Simulation summary

## Si(100)-(2×1), with one NH2 and one H on each dimer, and every NH2 on the same side of the row, recoil ejection of H from the surface, kick along the outward normal to the H atom, which has 1 H-N bond to the surface and is outermost, 1.18 nm² cell at 0 K
r2SCAN+rVV10 on r2SCAN geometries results
remark: the same calculation in r2SCAN missed its lab check on differences between elements' cohesive energies
energy required to fully detach neutral H without re-optimisation of any atomic positions: 4.67 eV